PBEsol+D3 gives Al₂GaAs₃ (space group I4̄m2, no. 119) a hole mass (harmonic mean over directions) of 0.186 m_e.